DFT (PBEsol) gives TaSbO₅ (P4/nmm) a static dielectric constant of 31.3.

MACE-MPA-0 (machine-learned potential) predicts that BaCaSe₂ (barium calcium selenide) (P6₃/mmc) has a lowest optical phonon frequency at Γ (imaginary shown as negative) of 48.07 cm⁻¹.

HSEsol gives Ni₄Au intermetallic (R3̄m) (at 6 gigapascals) (remark: doubtful: the cell isn't fully relaxed) a density of states within about 0.2 eV of the Fermi energy of 0.436 states/eV per atom, a spin polarization near E_F of -54.77 % and a highest spin moment of any atom of 1.006 Bohr magnetons.

HSE06 hybrid DFT gives β-silicon nitride (+2.25% [0001]/[112̄0] shear strain) an average nearest-neighbor distance of 1.730 Å, a distance from silicon to the closest atom in its first coordination shell of 1.728 Å and a longest Si–neighbour distance in the first coordination sphere of 1.737 Å.